tetragonal Al5PdSr in P4/mmm, #123 by r2SCAN meta-GGA => D(E_F) 0.26 per eV per atom
monoclinic C12H12N4O8P2Zn2 in P2_1/c, #14 by r2SCAN+rVV10 => electron effective mass for density of states calculations 11 m_e, effective density of states in the conduction band at 300 K 9.2e+20 per cm³, energy difference between the first and second conduction bands 0.00 eV, effective mass of holes 15 m_e, hole DOS effective mass 17 m_e, VB effective density of states at 300 K 1.8e+21 per cm³
monoclinic InRbCs2Cl4 in P2/m, #10 by r2SCAN+rVV10 shifted to the HSE06 gap => threshold energy for direct absorption of 1 per micrometer 4.34 eV, calculated absorption onset relative to the band gap 0.25 eV, threshold energy for direct absorption of 10 per micrometer 4.79 eV, direct absorption coefficient at 589 nm 0.00 per μm, η_max of an ideal 0.5 μm thick solar cell (direct transitions only) 0.0 %
FeW3(PO4)6 in P1 by r2SCAN+U => average atomic basin volume of iron from Bader analysis 7.3 Å^3, average atomic basin volume of tungsten from Bader analysis 9.6 Å^3, average atomic basin volume of phosphorus from Bader analysis 2.8 Å^3, average atomic basin volume of oxygen from Bader analysis 16.1 Å^3
rhombohedral Y8C3O in R-3m, #166 by r2SCAN+rVV10 => plasma energy ħω_p 2.70 eV, rms Fermi velocity ⟨v_F²⟩^(1/2) 3.37 ×10⁵ m/s, ρλ 23.3 ×10⁻¹⁶ Ω m², lowest plasma frequency ω_p 1.57 eV, maximum plasma frequency 3.11 eV, ρλ product along the best axis 17.5 ×10⁻¹⁶ Ω m²
tetragonal AlY2Si2 in P4/mbm, #127 by r2SCAN meta-GGA => R(450 nm) 56 %, R(550 nm) 53 %, R(633 nm) 50 %, R(650 nm) 50 %
rhombohedral NiFe3Sb2P6O24 in R3, #146 by HSE06 hybrid DFT => calculated direct band gap 1.24 eV, calculated band gap in the presence of spin-orbit coupling 1.20 eV
Sc2Ag4Zn3 in Fmmm by r2SCAN meta-GGA => R(450 nm) 46 %, R(550 nm) 57 %, R(633 nm) 59 %, R(650 nm) 60 %
tetragonal MnCd4Se5 in I-4, #82 by r2SCAN+rVV10 shifted to the HSE06 gap => n_∞ 2.45, electronic dielectric constant 6.00, n at 589 nm 2.71, Δn(λ → ∞) 0.002, optical anisotropy Δn (589 nm) 0.012, threshold energy for direct absorption of 1 per micrometer 1.84 eV
Sr5In2Bi in I4/mcm by r2SCAN meta-GGA => log-log slope of magnetic moment versus volume 0.05, K 24.4 GPa
triclinic C16H12N2O3 in P-1, #2 by r2SCAN+rVV10 => effective mass of holes in a direction inclined at 22° to [11−1] 3.0 m_e, effective mass of holes in a direction inclined at 17° to [1−11] 5.9 m_e, effective mass of holes in a direction inclined at 10° to [1−1−1] 23 m_e
LaPd12 in I4/mmm by r2SCAN meta-GGA => volume-specific absorption cross-section σ_abs/V of a small sphere in H₂O (400–700 nm) 16 μm²/μm³, volume-specific absorption cross-section σ_abs/V of a small sphere in H₂O (700–1350 nm) 4.5 μm²/μm³